compound	system	theory	remark	quadrupole coupling C_Q of ¹⁷O [MHz]
low-density amorphous InGaZnO₄ (4.75 g/cm³)	O atom (bonded to 2 In, 1 Ga and 1 Zn at 1.90 to 2.31 Å), undefected host, quenched structure no. 4	HSE06 on r2SCAN geometries	such values missed their lab check; a learned potential made the glass	3.08